Calculated properties

| Crystal | Case | Theory | Remark | Change in adsorption energy from the clean surface (positive if weaker) [eV] |
|---|---|---|---|---|
| SiH<sub>3</sub>CH<sub>3</sub> adsorbed on the N(CH<sub>3</sub>)<sub>2</sub>-precovered, Si-terminated C54-TiSi<sub>2</sub>(111) surface (3.7 N(CH<sub>3</sub>)<sub>2</sub>/nm²) | 1.36 nm² surface supercell | rev-vdW-DF2 | this method missed its lab check on clean surfaces; it binds differently on the clean surface | 0.13 |
| Ir(acac)(CO)<sub>2</sub> adsorbed on Si-precovered Ir(211) (2.2 Si/nm²) | 1.82 nm² cell, acac: acetylacetonate | r²SCAN+rVV10//rev-vdW-DF2 | the same calculation in rev-vdW-DF2 missed its lab check on clean surfaces; it binds differently on the clean surface | 1.06 |
| Al(CH3)2Cl adsorbed on Al-terminated θ-CuAl2(001) precovered with 2.2 Me-amd per nm² | 1.83 nm² cell, Me-amd: N,N'-dimethylacetamidinate | r²SCAN+rVV10//rev-vdW-DF2 | the same calculation in rev-vdW-DF2 missed its lab check on clean surfaces; the layer rearranges into a lower form than its reference; the clean surface's cell may differ in width | -0.25 |
| CH<sub>2</sub>OH adsorbed on Rh(111) with an F precoverage of 11.9 nm⁻² | 1.01 nm² surface supercell | optB88-vdW//rev-vdW-DF2 | the same calculation in rev-vdW-DF2 missed its lab check on clean surfaces; includes a transfer of charge that depends on the cell, and is probably overstated; it binds differently on the clean surface | -1.04 |
| NH<sub>3</sub> adsorbed on the Mo(110) surface with 2.3 preadsorbed EtCp ligands per nm² | 1.75 nm² surface supercell | optB88-vdW//rev-vdW-DF2 | the same calculation in rev-vdW-DF2 missed its lab check on clean surfaces; the clean surface's cell may differ in width | 0.54 |
| Co(CO)<sub>3</sub>(NO) adsorbed on Si-terminated CoSi<sub>2</sub>(111) precovered with 5.4 N per nm² | 1.12 nm² surface supercell | optB88-vdW//rev-vdW-DF2 | the same calculation in rev-vdW-DF2 missed its lab check on clean surfaces; the surface itself rearranges; the layer rearranges into a higher form than its reference, and a lower one may exist; the layer has a lower arrangement that the search missed; may include a further rebuilding of the surface; the layer is metastable; it binds differently on the clean surface | -1.45 |
| Ru(EtCp)2 adsorbed on Al-terminated RuAl(100) precovered with 6.2 CH3 per nm² | 1.61 nm² cell | optB88-vdW//rev-vdW-DF2 | the same calculation in rev-vdW-DF2 missed its lab check on clean surfaces; it binds differently on the clean surface | -0.13 |
| SiH4 adsorbed on Si-terminated Mo3Si(110) precovered with 5.9 I per nm² | 1.35 nm² cell | r²SCAN+rVV10//rev-vdW-DF2 | the same calculation in rev-vdW-DF2 missed its lab check on clean surfaces; it binds differently on the clean surface | 1.35 |